First-principles data

## V2O3 [Ibca]
r²SCAN+U results
ρ: 4.78 g cm⁻³
energy relative to the most stable decomposition products: -46 meV/atom
lab value: V2O3 (R-3c): density = 4.87 g/cm³ (293 K)

## Sr4BiOsV6O22 [P1, #1]
r²SCAN results
enthalpy of formation: -2.63 eV atom⁻¹

## Mo9NiSi6 [I-42m]
r²SCAN results
average volume per atom: 13.9 Å³/atom

## Sc3MoN4 [I-43m, #217]
r²SCAN+rVV10 results
net spin moment: 0.00 μB per atom

## SrNiIr [Imma, #74]
r²SCAN results
enthalpy of formation: -0.18 eV atom⁻¹

## K2PtAs2Se6 [P-3, #147]
r²SCAN+rVV10 results
average volume per atom: 26.7 Å³/atom

## HgSb2O6 [P-31m, #162]
an optimally tuned hybrid (PBE-based, with a spin-orbit correction) results
calculated band gap indirectness (E_dir − Eg) from the optimally tuned hybrid: 0.78 eV

## CsLu2CuSe4 [Cmcm], elements: metals
r²SCAN results
remark: another defect is cheaper
ΔE for the lowest-energy site swap of two unlike atoms: 2.14 eV

## Ag2HfBr6 [R-3]
r²SCAN+D4 results
enthalpy of formation: -1.08 eV atom⁻¹

## BaCoO2 [P3121]
r²SCAN results
enthalpy of formation: -2.00 eV atom⁻¹

## La2In3Sn3 [Pmmm, #47]
r²SCAN results
ρ: 7.42 g cm⁻³
energy relative to the most stable decomposition products: 0 meV/atom
cohesive energy per atom: 3.69 eV atom⁻¹
DOS(EF): 0.49 per eV per atom

## Eu2SiO4 [Pnma], (013) surface
r²SCAN results
surface energy per unit area: 0.82 J/m^2